[optB88-vdW] BF3 on clean C54-TiSi2(001), molecularly adsorbed at 0.64 per nm² (remark: the thin slab distorts; the surface is metastable, as it has a lower form): shortest adsorbate–surface F–Ti distance = 2.21 angstrom
[rev-vdW-DF2] XeF2 adsorbed on TiN(111) with a full monolayer of O at the next N lattice sites and 1/3 ML H bonded to the O, coverage 1.08 per nm², reacted: split into Xe (unbound) and 2 × F (on Ti), 2 Xe-F bonds opened (remark: an idealized termination): shortest adsorbate–surface F–Ti distance = 1.81 angstrom
[vdW-DF2] F2 adsorption complex on clean Ti(0001), coverage 0.84 per nm², reacted: split into 2 × F (on Ti), 1 F-F bond opened: shortest adsorbate–surface F–Ti distance = 2.12 angstrom
[r2SCAN+rVV10] XeF2 over chlorinated rutile TiO2(110) bearing Cl at 2.6 nm⁻² in terminal and 2.6 nm⁻² in bridging sites, molecularly adsorbed at 0.87 per nm² (remark: at best metastable, as a reacted form is lower in r2SCAN+rVV10): shortest adsorbate–surface F–Ti distance = 2.09 angstrom, largest adsorption-induced change in Xe-F bond length = 0.114 angstrom
[rev-vdW-DF2] SiHF3 adsorbed on Si/Ti-terminated Ti5Si3(0001) (remark: the program warned about an electronic state): shortest F-Ti distance (adsorbate F, surface Ti) = 2.08 angstrom, shortest Si-Ti distance (adsorbate Si, surface Ti) = 2.50 angstrom, shortest H-Ti distance (adsorbate H, surface Ti) = 1.83 angstrom, longest F-Si bond length in the adsorbate = 1.76 angstrom, d_Si–H of the adsorbed species = 1.67 angstrom